DFT results

| compound | space group | functional | remark | La2Sc2BiSb–La2Zr2BiSb mixing energy (I4mm endmembers as reference) [meV per atom] |
|---|---|---|---|---|
| La4ZrSc3Bi2Sb2 | C2 | HSEsol | doubtful: the cell and its end members may not have kept one structure | 7.791 |